DFT results

Calculations on Br6MnPbTl2 (space group R-3) with r²SCAN+U+rVV10 yield an absolute value of the spin moment μ_S at the Mn site (SOC included) of 4.53 Bohr magnetons.